Computed values

Calculations on one Ar atom in normal-density amorphous SiO2 generated by bond switching (min.-energy site, 1 cell, d(center–nearest atom) = 3.22 Å in pristine glass, min. contact d(Ar···O) = 3.24 Å) with rev-vdW-DF2 on r²SCAN+rVV10 geometries (remark: not checked against measurements; the glass is a bond-switching model) yield a gas insertion energy E_ins (w.r.t. the free gas, negative for binding) of -0.22 eV.